Computed values

anti-ReO3 copper nitride; HISS; calculated widest gap near the Fermi level 1.252 eV; calculated gap between filled and empty levels 1.252 eV [experimental value: band gap = 1.75 eV]